Calculations on an O atom (bonded to 1 H at 0.97 Å, 1 Zn at 2.00 Å, 1 In at 2.13 Å and 1 Hf at 2.37 Å; bonded to the added H; 0.1 Å into the amorphous InGa3Zn2O8 from the interface) at a Ga vacancy with added 3 H (charge +3; spin moment 1 μB; 2.4 Å into the amorphous InGa3Zn2O8 from the interface) in a stack of amorphous HfO2 film on amorphous InGa3Zn2O8 with HSE (remark: one small model of the interface; includes a wider rearrangement of the stack; an unsure alignment; atoms move off their sites) yield an IAO-derived net atomic charge q(O) in the ground state of -0.87 e. With HSE, we obtain for an O atom (bonded to 3 Al at 1.76 to 1.83 Å; 2.5 Å from the defect's centre; 3.8 Å into the amorphous Al2O3 from the other interface) at an O vacancy (charge +2; 5.1 Å into the amorphous Al2O3 from the interface) in a stack of amorphous HfO2 film on amorphous Al2O3 (remark: one small model of the interface; includes a wider rearrangement of the stack) an IAO-derived net atomic charge q(O) in the ground state of -0.91 e. With HSE, we obtain for an O atom (bonded to 1 O at 1.46 Å and 2 Hf at 2.25 to 2.29 Å; bonded to the added O; 1.9 Å into the amorphous HfO2 from the interface) at interstitial O (charge 0; 0.5 Å into the amorphous HfO2 from the interface) in a stack of amorphous HfO2 film on amorphous InGaZnO4 (remark: one small model of the interface) an IAO-derived net atomic charge q(O) in the ground state of -0.43 e. Calculations on an O atom (bonded to 3 Al at 1.77 to 1.99 Å; 2.5 Å from the defect's centre; 4.2 Å into the amorphous Al2O3 from the interface at the N face (000-1) of GaN) at interstitial H (charge -1; 4.2 Å into the amorphous Al2O3 from the interface at the Ga face (0001) of GaN) in a stack of GaN(0001)–Al2O3 interface structure with HSE (remark: one small model of the interface; the glass has partly ordered) yield an IAO-derived net atomic charge q(O) in the ground state of -0.91 e. With HSE, we obtain for an O atom (bonded to 1 Si at 1.69 Å and 3 Hf at 2.31 to 2.53 Å; 4.6 Å from the defect's centre; 1.1 Å into the amorphous HfO2 from the SiO2/HfO2 interface nearest the channel's upper face) at an O vacancy (charge +2; 0.1 Å into the amorphous SiO2 from the SiO2/HfO2 interface nearest the channel's upper face) in a stack of HfO2/SiO2 on Si(001) (remark: one small model of the interface; includes a wider rearrangement of the stack) an IAO-derived net atomic charge q(O) in the ground state of -0.90 e. With HSE, we obtain for an O atom (bonded to 1 H at 0.96 Å and 1 Ge at 1.74 Å with an angle of 117°; bonded to the added H; 1.9 Å into the amorphous GeO2 from the interface) at interstitial H (charge 0; spin moment 1 μB; 2.4 Å into the amorphous GeO2 from the interface) in a stack of GeO2 on (001) germanium (remark: one small model of the interface; the H stays a proton, with its electrons on the stack's own atoms) an IAO-derived net atomic charge q(O) in the ground state of -0.79 e. Calculations on an O atom (bonded to 2 Si at 1.61 to 1.62 Å with an angle of 153°; 2.5 Å from the defect's centre; 4.9 Å into the amorphous SiO2 from the other interface) at an O vacancy (charge 0; 5.5 Å into the amorphous SiO2 from the interface) in a stack of film of SiO2 on (110) Si0.75Ge0.25 fully strained to Si with HSE (remark: one small model of the interface) yield an IAO-derived net atomic charge q(O) in the ground state of -0.92 e. Calculations on an O atom (bonded to 2 Si at 1.61 to 1.62 Å with an angle of 130°; 3.0 Å from the defect's centre; 1.8 Å into the amorphous Si2N2O from the interface) at a Si dangling bond (backed by three Si) with added F (charge 0; 0.3 Å into the Si from the interface) in a stack of Si2N2O on (001) silicon with HSE (remark: one small model of the interface) yield an IAO-derived net atomic charge q(O) in the ground state of -0.91 e. With HSE, we obtain for an O atom (bonded to 3 Zr at 1.98 to 2.24 Å; 0.8 Å from the defect's centre; 1.5 Å into the amorphous ZrO2 from the interface) at an O vacancy (charge +2; 1.9 Å into the amorphous ZrO2 from the interface) in a stack of amorphous ZrO2 film on amorphous Al2O3 (remark: one small model of the interface; includes a wider rearrangement of the stack; atoms move off their sites; the defect has rebonded away from its first site) an IAO-derived net atomic charge q(O) in the ground state of -0.81 e. Calculations on an O atom (bonded to 2 Si at 1.61 to 1.67 Å with an angle of 168°; 4.8 Å from the defect's centre; 0.5 Å into the amorphous Si4O5N2 from the interface) at an O vacancy with added H (charge -1; 2.1 Å into the amorphous Si4O5N2 from the interface) in a stack of Si4O5N2 on Si(001) with HSE (remark: one small model of the interface) yield an IAO-derived net atomic charge q(O) in the ground state of -0.90 e. With HSE, we obtain for an O atom (bonded to 2 Si at 1.65 to 1.66 Å with an angle of 144°; 5.8 Å from the defect's centre; 0.1 Å into the Si0.75Ge0.25 from the Si0.75Ge0.25/SiO2 interface at the channel's upper face) at interstitial H (charge 0; spin moment 1 μB; 1.4 Å into the amorphous SiO2 from the Si0.75Ge0.25/SiO2 interface at the channel's upper face) in a stack of HfO2/SiO2/Si0.75Ge0.25(001) (channel strained to Si) (remark: one small model of the interface; the alloy is an ordered stand-in) an IAO-derived net atomic charge q(O) in the ground state of -0.89 e. Calculations on an O atom (bonded to 3 Al at 1.77 to 1.80 Å; 2.3 Å from the defect's centre; 2.7 Å into the amorphous Al2O3 from the interface) at an O vacancy (charge 0; 1.7 Å into the amorphous Al2O3 from the interface) in a stack of Al2O3 film on a cation-terminated (001) In0.5Ga0.5As substrate with HSE (remark: one small model of the interface; the alloy is an ordered stand-in; includes a wider rearrangement of the stack; its carriers may lie in a trap of the stack's own) yield an IAO-derived net atomic charge q(O) in the ground state of -0.90 e. Calculations on an O atom (bonded to 2 Zr at 2.11 to 2.24 Å and 2 Hf at 2.15 to 2.17 Å; 2.5 Å from the defect's centre; 5.2 Å into the orthorhombic Hf0.5Zr0.5O2 from the interface) at an O vacancy (charge -2; 4.5 Å into the orthorhombic Hf0.5Zr0.5O2 from the interface) in a stack of orthorhombic Hf0.5Zr0.5O2(100) on amorphous SiO2 with HSE (remark: one small model of the interface; the alloy is an ordered stand-in) yield an IAO-derived net atomic charge q(O) in the ground state of -0.77 e. Calculations on an O atom (bonded to 3 Ga at 1.86 to 1.96 Å; 3.0 Å from the defect's centre; 3.1 Å into the β-Ga2O3 from the interface) at an O vacancy (charge 0; 3.1 Å into the β-Ga2O3 from the interface) in a stack of non-crystalline Al2O3 on the (-201) plane of beta-phase Ga2O3 with HSE (remark: one small model of the interface; the glass has partly ordered) yield an IAO-derived net atomic charge q(O) in the ground state of -0.76 e. With HSE, we obtain for an O atom (bonded to 3 Ga at 1.96 to 2.03 Å; 0.1 Å from the defect's centre; 1.3 Å into the GaN from the interface at the Ga face (0001) of GaN) at an N vacancy (charge +1; 1.3 Å into the GaN from the interface at the Ga face (0001) of GaN) in a stack of SiO2/GaN structure with polar interfaces (remark: one small model of the interface; atoms move off their sites) an IAO-derived net atomic charge q(O) in the ground state of -0.72 e. With HSE, we obtain for an O atom (bonded to 3 Al at 1.78 to 1.89 Å; 2.9 Å from the defect's centre; 5.3 Å into the amorphous Al2O3 from the other interface) at an O vacancy with added Cl (charge +1; 5.2 Å into the amorphous Al2O3 from the interface) in a stack of amorphous Al2O3 film on amorphous InGaZnO4 (remark: one small model of the interface) an IAO-derived net atomic charge q(O) in the ground state of -0.88 e.